DD-r²SCANH with spin-orbit coupling predicts that trigonal lithium niobate has a calculated band gap of 5.68 eV. Measurements on LiNbO3 (R3c) find a band gap of 4.2 eV (trigonal, single crystal).
PBE0 predicts that La₃YO₆ [R3̄] has a calculated band gap of 6.10 eV.
DD-r²SCANH with spin-orbit coupling gives elpasolite Cs₂NaInF₆ a calculated band gap of 11.05 eV.
DD-r²SCANH with spin-orbit coupling predicts that scheelite-type sodium pertechnetate has a calculated band gap of 5.79 eV.
HSE gives Cu₂ZnSiSe₂S₂ [C2] a calculated band gap of 2.45 eV.
HSE gives Ba₂GeTe₄ [P2₁/m] a calculated band gap of 1.24 eV.
HSE gives Li₇TaO₆ [R3] a calculated band gap of 6.18 eV.
r²SCAN gives ZrWMo [Imma] a calculated band gap of 0.00 eV.
HSE predicts that K₄Na₂TeO₆ [P2₁/c] has a calculated band gap of 4.25 eV.
DD-RSH-CAM with spin-orbit coupling gives LN-type zinc metatitanate a calculated band gap of 5.67 eV. In the lab, ZnTiO3 (R-3) shows a band gap of 3.1 eV.
DD-RSH-CAM with spin-orbit coupling gives PbGa2O4 [Ama2] a calculated band gap of 5.75 eV.
HSE predicts that monoclinic lithium metatitanate has a calculated band gap of 4.86 eV.
an optimally tuned hybrid predicts that CaMg₂F₆ [P3̄1m] has a calculated band gap of 13.30 eV.
r²SCANh gives Ho₂Sn₂O₇ (holmium stannate) [Fd3̄m] (remark: 4f levels left out) a calculated band gap of 4.51 eV.
r²SCAN gives Ba₂IrAu [P2₁/m] a calculated band gap of 0.00 eV.
HSE gives Cu₂ZnGeTeSe₃ [Cm] a calculated band gap of 0.63 eV.